Computed values

According to DFT-r2SCAN, monoclinic Ir$_2$RhAl$_4$ (P2/m, no. 10) has a heat of formation of -0.95 eV/atom.

At the DFT (LDA) level, orthorhombic Mn$_3$Fe$_4$Co (Pmm2, no. 25) shows a DOS within ~0.4 eV of E$_F$ of 1.247 states/eV per atom and a maximum spin magnetic moment on a single atom of 0.007 μB.

At the SevenNet-l3i5 (machine-learned potential) level, cubic V$_6$AlSn (Pm$\bar{3}$, no. 200) shows an energy of mixing ΔE$_{mix}$ (reference states: V$_3$Sn and V$_3$Al, both in space group Pm$\bar{3}$n) of -9.664 meV per atom.

According to DFT-r2SCAN, a neutral native Co interstitial (Co$_\text{i}$) in tetragonal FeCoNi$_4$S$_8$ (I$\bar{4}$m2, no. 119) (28-atom cell) has a maximum host-atom displacement of 0.281 Å.

At the DFT-r2SCAN level, Al substituting for Si (site 7 of 8) in Hf3Ti5Si8 (Pm) (12.5% Al) shows a DOS within ~0.4 eV of E$_F$ of 0.392 states/eV per atom.

At the r²SCAN+D3(BJ)-ATM level, orthorhombic Mg$_2$GeSiN$_4$(0 1 0) (Pmn2$_1$, no. 31) (11.4 Å film) shows a conduction band minimum below the vacuum level of 2.10 eV.

At the DFT-PBEsol level, triclinic Zn$_{12}$Sb$_5$As$_3$O$_{24}$ (P1, no. 1) shows a heat of formation of -1.38 eV/atom.

At the DFT-HSE06 level, cubic Ba$_2$CrNbO$_6$ (Fm$\bar{3}$m, no. 225) (remark: not the ground state) shows a calculated largest E$_g$ near the Fermi energy of 3.474 eV, a calculated highest occupied to lowest unoccupied eigenvalue gap of 3.474 eV and a maximum spin magnetic moment on a single atom of 2.601 μB.